DFT results

At the r2SCAN+rVV10 level, the reaction O-SiHCl2* + O3 → O-SiCl2(OOOH)* (oxidant's insertion; following O-H* + SiHCl3 → O-SiHCl2* + HCl; the grafted Si is bonded to one O of the surface) on α-cristobalite SiO2(101) with 4.9 single Si-OH groups per nm² (surface supercell of 1.63 nm²) (remark: not checked against measurements; one determinant describes ozone poorly) shows an activation barrier relative to the adsorbed state of 0.40 eV, an ETS relative to separated reactants of 0.10 eV, an Ea,rev of 3.70 eV and an overall energy barrier (largest rise from any state to a later one) of 0.40 eV.